{"formula": "the gas-phase dissociation HfPh(OMe)3 → HfPh(OMe)2 + OCH3", "xc": "r²SCAN-D4//ωB97X-D3(BJ)", "remark": "not checked against measurements", "bond dissociation energy at 0 K [eV]": 5.12}